* Cu3Au-type TiPt$_3$, Lu$_\text{Ti}$, 1-in-8 replacement: DFT-HSE06 (remark: doubtful) average DOS within approximately ±0.4 eV of the Fermi level 0.209 states/eV per atom
* TaMoRu3Pt3 (P-6m2), Fe substituting for Ru, 1 in 9: DFT-r2SCAN average DOS within approximately ±0.4 eV of the Fermi level 0.627 states/eV per atom, spin polarization near the Fermi level -8.10 %, net spin magnetic moment per cell 2.174 μB, largest atomic spin magnetic moment 2.816 μB